DFT results

According to DFT-PBEsol, Pb3Be2S5 (I4/mmm) (remark: doubtful) has an average electronic part of the relative permittivity of 14.41 and a zero-frequency electronic refractive index (directional average) of 3.797.